Computed values

crystal; case; theory; remark; ¹⁷O quadrupolar coupling constant C_Q [MHz]
amorphous 1:1:2 indium-gallium-zinc oxide; "O atom (bonded to 1 In and 2 Ga; 2.63 Å from the defect) at interstitial H (charge -1; as H on metal; nearest metals Zn at 1.6 Å, In at 1.9 Å, Ga at 2.5 Å, Ga at 3.0 Å and Ga at 3.4 Å)"; LAK on r2SCAN geometries; "such values missed their lab check; a learned potential made the glass; usually not the lowest form at this charge; includes a lasting rearrangement of the glass"; 5.78